Computed values

Formula	Method	Remark	Result
Fm-3m InTe(111) on Pm-3m AuZn(111)	r²SCAN+rVV10	-	separation work 1.48 J/m2; shortest distance across the interface 2.86 Å; contact potential -0.512 eV
TiV/a-HfO2	r²SCAN with HSE06 band edges	a learned potential made the glass; doubtful	p-type barrier height 4.17 eV
film of RuSb2(110) (Pnnm) on GaAs(110) (F-43m)	r²SCAN+rVV10 with HSE06 band edges	-	valence band offset (RuSb2 relative to GaAs) -0.202 eV; conduction band offset (RuSb2 relative to GaAs) -0.986 eV
P63/mcm Ti5Si3(10-10) on Cmc21 BaZnF4(010)	r²SCAN+rVV10 with HSE06 band edges	this method failed a lab check: a barrier's change between two metals on one substrate	n-type barrier height 0.329 eV; p-type barrier height 6.84 eV